Simulation summary

We ran r²SCAN+rVV10 on In2TeSe2 in I41md and found that its m*_DOS,e is 0.20 m0, its electron effective mass in the lightest direction is 0.20 m0, its electron effective mass in the heaviest direction is 0.21 m0, its energy separation to the next conduction band at the CBM is 0.56 eV, its DOS effective mass md* for holes is 2.82 m0 and its effective hole mass mh* along the direction of smallest mass is 1.96 m0.

When WS4 in C2, No. 5 is calculated with r²SCAN+D4, the m*_DOS,e is 1.65 m0, the minimum energy separation to the next conduction band for states near the CBM is 0.00 eV, the electron effective mass in the lightest direction is 0.30 m0, the energy separation to the next conduction band at the CBM is 0.00 eV, the DOS effective mass md* for holes is 1.90 m0 and the minimum energy spacing between the highest and second-highest valence bands near the band edge is 0.29 eV.

We ran r2SCAN on thallium(I) fluoride-II and found that its m*_DOS,e is 1.10 m0, its electron effective mass in the lightest direction is 0.33 m0, its electron effective mass in the heaviest direction is 0.52 m0, its energy separation to the next conduction band at the CBM is 0.12 eV, its DOS effective mass md* for holes is 7.04 m0 and its effective hole mass mh* along the direction of smallest mass is 2.01 m0.

When Hg2SO4 in P2/c is calculated with r²SCAN+D4, the m*_DOS,e is 0.45 m0, the minimum energy separation to the next conduction band for states near the CBM is 1.21 eV, the electron effective mass in the lightest direction is 0.23 m0, the electron effective mass in the heaviest direction is 0.68 m0, the energy separation to the next conduction band at the CBM is 1.39 eV and the DOS effective mass md* for holes is 0.63 m0.

We ran r2SCAN on BaZnTe2O7 in Ama2, No. 40 and found that its m*_DOS,e is 3.05 m0, its electron effective mass in the lightest direction is 0.48 m0, its electron effective mass in the heaviest direction is 4.54 m0, its energy separation to the next conduction band at the CBM is 0.81 eV, its DOS effective mass md* for holes is 3.67 m0 and its effective hole mass mh* along the direction of smallest mass is 0.66 m0.

When NaBeSb in P63/mmc, No. 194 is calculated with r2SCAN, the m*_DOS,e is 2.08 m0, the electron effective mass in the lightest direction is 0.43 m0, the electron effective mass in the heaviest direction is 0.57 m0, the energy separation to the next conduction band at the CBM is 0.91 eV, the DOS effective mass md* for holes is 1.13 m0 and the effective hole mass mh* along the direction of smallest mass is 0.29 m0.

When Ga4Se3S in R3m is calculated with r²SCAN+rVV10, the m*_DOS,e is 0.18 m0, the electron effective mass in the lightest direction is 0.17 m0, the electron effective mass in the heaviest direction is 0.23 m0, the energy separation to the next conduction band at the CBM is 0.84 eV, the DOS effective mass md* for holes is 0.81 m0 and the effective hole mass mh* along the direction of smallest mass is 0.16 m0.

We ran r²SCAN+rVV10 on Tl2InI3 in Cmmm and found that its m*_DOS,e is 0.41 m0, its electron effective mass in the lightest direction is 0.26 m0, its electron effective mass in the heaviest direction is 0.60 m0, its energy separation to the next conduction band at the CBM is 0.50 eV, its DOS effective mass md* for holes is 0.78 m0 and its effective hole mass mh* along the direction of smallest mass is 0.25 m0.

When copper chromium disulfide in R3m, No. 160 is calculated with r²SCAN+rVV10, the m*_DOS,e is 8.20 m0, the electron effective mass in the lightest direction is 1.56 m0, the electron effective mass in the heaviest direction is 32.3 m0, the energy separation to the next conduction band at the CBM is 0.72 eV, the DOS effective mass md* for holes is 1.64 m0 and the effective hole mass mh* along the direction of smallest mass is 0.83 m0.

When bismuth sulfoiodide in Pnma, No. 62 is calculated with r2SCAN, the m*_DOS,e is 1.45 m0, the smallest principal electron effective mass from r2SCAN is 0.30 m0, the electron effective mass in the heaviest direction is 1.12 m0, the energy separation to the next conduction band at the CBM is 0.14 eV, the DOS effective mass md* for holes is 2.28 m0 and the effective hole mass mh* along the direction of smallest mass is 0.74 m0.

We ran r²SCAN+rVV10 on silver aluminium sulfide in R3m, No. 160 and found that its m*_DOS,e is 0.62 m0, its electron effective mass in the lightest direction is 0.24 m0, its electron effective mass in the heaviest direction is 0.40 m0, its energy separation to the next conduction band at the CBM is 3.18 eV, its DOS effective mass md* for holes is 3.26 m0 and its effective hole mass mh* along the direction of smallest mass is 0.59 m0.

When PbBi2OS3 in P4/nmm, No. 129 is calculated with r²SCAN+rVV10, the m*_DOS,e is 1.16 m0, the electron effective mass in the lightest direction is 0.21 m0, the electron effective mass in the heaviest direction is 7.73 m0, the energy separation to the next conduction band at the CBM is 0.21 eV, the DOS effective mass md* for holes is 1.54 m0 and the effective hole mass mh* along the direction of smallest mass is 0.26 m0.

When NbSe2Cl2 in C2/m, No. 12 is calculated with r²SCAN+rVV10, the m*_DOS,e is 4.40 m0, the electron effective mass in the lightest direction is 0.22 m0, the electron effective mass in the heaviest direction is 14.9 m0, the energy separation to the next conduction band at the CBM is 1.03 eV, the DOS effective mass md* for holes is 2.85 m0 and the effective hole mass mh* along the direction of smallest mass is 0.76 m0.

When Cs2SrTa2O7 in R-3m, No. 166 is calculated with r2SCAN, the m*_DOS,e is 0.59 m0, the electron effective mass in the lightest direction is 0.49 m0, the electron effective mass in the heaviest direction is 0.67 m0, the energy separation to the next conduction band at the CBM is 1.27 eV, the DOS effective mass md* for holes is 7.29 m0 and the effective hole mass mh* along the direction of smallest mass is 4.70 m0.

When sodium cuprate(III) in C2/m, No. 12 is calculated with r2SCAN, the m*_DOS,e is 2.032 m0, the electron effective mass in the lightest direction is 0.521 m0, the electron effective mass in the heaviest direction is 5.829 m0, the energy separation to the next conduction band at the CBM is 5.00 eV, the DOS effective mass md* for holes is 5.511 m0 and the effective hole mass mh* along the direction of smallest mass is 1.792 m0.

When zirconium nitride bromide in R-3m, No. 166 is calculated with r²SCAN+D4, the m*_DOS,e is 2.81 m0, the minimum energy separation to the next conduction band for states near the CBM is 1.13 eV, the electron effective mass in the lightest direction is 0.54 m0, the energy separation to the next conduction band at the CBM is 1.18 eV, the DOS effective mass md* for holes is 1.32 m0 and the minimum energy spacing between the highest and second-highest valence bands near the band edge is 0.74 eV.

We ran r2SCAN on Sr3(BO3)P in P63/mmc and found that its m*_DOS,e is 0.37 m0, its electron effective mass in the lightest direction is 0.34 m0, its electron effective mass in the heaviest direction is 0.51 m0, its energy separation to the next conduction band at the CBM is 0.31 eV, its DOS effective mass md* for holes is 6.72 m0 and its effective hole mass mh* along the direction of smallest mass is 0.41 m0.

We ran r2SCAN on SrMg2N2 in P-3m1 and found that its m*_DOS,e is 0.52 m0, its electron effective mass in the lightest direction is 0.36 m0, its electron effective mass in the heaviest direction is 0.49 m0, its energy separation to the next conduction band at the CBM is 2.22 eV, its DOS effective mass md* for holes is 3.65 m0 and its effective hole mass mh* along the direction of smallest mass is 1.26 m0.

We ran r2SCAN on LiMnN in P4/nmm, No. 129 and found that its m*_DOS,e is 0.88 m0, its electron effective mass in the lightest direction is 0.70 m0, its electron effective mass in the heaviest direction is 0.90 m0, its energy separation to the next conduction band at the CBM is 0.39 eV, its DOS effective mass md* for holes is 3.52 m0 and its effective hole mass mh* along the direction of smallest mass is 0.63 m0.

We ran r²SCAN+rVV10 on brucite (magnesium hydroxide) and found that its m*_DOS,e is 0.45 m0, its electron effective mass in the lightest direction is 0.44 m0, its electron effective mass in the heaviest direction is 0.50 m0, its energy separation to the next conduction band at the CBM is 3.90 eV, its DOS effective mass md* for holes is 7.39 m0 and its effective hole mass mh* along the direction of smallest mass is 3.57 m0.

We ran r2SCAN on MgCd2TeO6 in R3, No. 146 and found that its m*_DOS,e is 0.27 m0, its electron effective mass in the lightest direction is 0.27 m0, its electron effective mass in the heaviest direction is 0.28 m0, its energy separation to the next conduction band at the CBM is 3.06 eV, its DOS effective mass md* for holes is 3.87 m0 and its effective hole mass mh* along the direction of smallest mass is 2.29 m0.

We ran r²SCAN+D4 on CuHS in P-3m1, No. 164 and found that its m*_DOS,e is 0.26 m0, its minimum energy separation to the next conduction band for states near the CBM is 1.74 eV, its electron effective mass in the lightest direction is 0.20 m0, its electron effective mass in the heaviest direction is 0.64 m0, its energy separation to the next conduction band at the CBM is 1.75 eV and its DOS effective mass md* for holes is 1.56 m0.

When NaCrSe2 in R-3m, No. 166 is calculated with r2SCAN, the m*_DOS,e is 1.15 m0, the electron effective mass in the lightest direction is 0.46 m0, the electron effective mass in the heaviest direction is 0.72 m0, the energy separation to the next conduction band at the CBM is 1.13 eV, the DOS effective mass md* for holes is 2.47 m0 and the effective hole mass mh* along the direction of smallest mass is 1.55 m0.

When Pa2SnO6 in P-31m, No. 162 is calculated with r²SCAN+rVV10, the m*_DOS,e is 4.67 m0, the electron effective mass in the lightest direction is 3.33 m0, the electron effective mass in the heaviest direction is 3.74 m0, the energy separation to the next conduction band at the CBM is 0.63 eV, the DOS effective mass md* for holes is 1.50 m0 and the effective hole mass mh* along the direction of smallest mass is 0.67 m0.

We ran r2SCAN on Rb2Pb4O7 in P-1, No. 2 and found that its m*_DOS,e is 0.95 m0, its electron effective mass in the lightest direction is 0.60 m0, its electron effective mass in the heaviest direction is 1.77 m0, its energy separation to the next conduction band at the CBM is 1.24 eV, its DOS effective mass md* for holes is 2.30 m0 and its effective hole mass mh* along the direction of smallest mass is 0.81 m0.

We ran r²SCAN+rVV10 on Mg3Ga4S9 in P-3m1, No. 164 and found that its m*_DOS,e is 0.25 m0, its electron effective mass in the lightest direction is 0.20 m0, its electron effective mass in the heaviest direction is 0.58 m0, its energy separation to the next conduction band at the CBM is 0.28 eV, its DOS effective mass md* for holes is 4.87 m0 and its effective hole mass mh* along the direction of smallest mass is 1.56 m0.

When cesium cyanide in R3m, No. 160 is calculated with r²SCAN+rVV10, the m*_DOS,e is 1.25 m0, the electron effective mass in the lightest direction is 0.69 m0, the electron effective mass in the heaviest direction is 0.79 m0, the energy separation to the next conduction band at the CBM is 0.00 eV, the DOS effective mass md* for holes is 3.24 m0 and the effective hole mass mh* along the direction of smallest mass is 1.01 m0.

We ran r²SCAN+rVV10 on SrHgO2 in R-3m, No. 166 and found that its m*_DOS,e is 0.67 m0, its electron effective mass in the lightest direction is 0.36 m0, its electron effective mass in the heaviest direction is 0.95 m0, its energy separation to the next conduction band at the CBM is 3.86 eV, its DOS effective mass md* for holes is 3.37 m0 and its effective hole mass mh* along the direction of smallest mass is 0.90 m0.

When Y2ZnGa2O7 in P63mc is calculated with r2SCAN, the m*_DOS,e is 0.41 m0, the electron effective mass in the lightest direction is 0.38 m0, the electron effective mass in the heaviest direction is 0.50 m0, the energy separation to the next conduction band at the CBM is 0.23 eV, the DOS effective mass md* for holes is 13.35 m0 and the effective hole mass mh* along the direction of smallest mass is 7.78 m0.

We ran r²SCAN+D4 on GST in P3m1, No. 156 and found that its m*_DOS,e is 2.07 m0, its minimum energy separation to the next conduction band for states near the CBM is 0.00 eV, its electron effective mass in the lightest direction is 0.20 m0, its electron effective mass in the heaviest direction is 3.45 m0, its energy separation to the next conduction band at the CBM is 0.15 eV and its DOS effective mass md* for holes is 1.24 m0.

When Ga3BO6 in Cm, No. 8 is calculated with r2SCAN, the m*_DOS,e is 0.40 m0, the electron effective mass in the lightest direction is 0.39 m0, the electron effective mass in the heaviest direction is 0.42 m0, the energy separation to the next conduction band at the CBM is 2.63 eV, the DOS effective mass md* for holes is 9.93 m0 and the effective hole mass mh* along the direction of smallest mass is 3.25 m0.

We ran r²SCAN+rVV10 on W2XeS4 in P-6m2, No. 187 and found that its m*_DOS,e is 1.87 m0, its electron effective mass in the lightest direction is 0.31 m0, its energy separation to the next conduction band at the CBM is 0.30 eV, its DOS effective mass md* for holes is 1.14 m0, its effective hole mass mh* along the direction of smallest mass is 0.91 m0 and its hole effective mass in the heaviest direction is 1.31 m0.